InGaZnO4 in the amorphous state, Ga atom (bonded to 3 O and 2 H; to 4 O without the defect; 1.69 Å from the defect) at an O vacancy holding two H (charge 0; as two H on metals; the missing O was bonded to 2 Ga and 1 Zn; nearest metals Ga at 1.7 Å, Ga at 1.9 Å, Zn at 2.0 Å, Zn at 3.8 Å and In at 3.9 Å) | LAK on r2SCAN geometries (remark: such values missed their lab check; a learned potential made the glass) | quadrupole interaction constant C_Q of the ⁷¹Ga nucleus: 20.4 MHz
α-quartz silica (P3_221), Zn on the Si site (Zn_Si), spin magnetic moments of 1 and 0 μB in charge states -1 and -2, respectively | hybrid DFT (HSE06) (remark: from an extrapolated curve; such barriers missed their lab check, and real ones can be far lower) | classical barrier for hole capture at charge state -2 (configuration-coordinate diagram): 1.94 eV